Simulation summary

We ran r2SCAN meta-GGA on RuFeP₈ [C2, #5] and found that its compression modulus is 149 GPa. We ran r2SCAN meta-GGA on ZnAg₂SiO₄ [I4̄, #82] and found that its compression modulus is 118 GPa. When GaNiTa [Cmcm, #63] is calculated with r2SCAN meta-GGA, the compression modulus is 209 GPa. We ran r2SCAN meta-GGA on nickel(II) orthosilicate spinel and found that its compression modulus is 226 GPa. Experimentally, Ni2SiO4 (Fd-3m) has a bulk modulus of 227 GPa (spinel, single crystal, static compression XRD).